formula & symmetry & theory & ΔE$_{f}$ [eV/atom] \\
\hline
rhombohedral GeAs & R3m & r2SCAN+D4 & 0.11 \\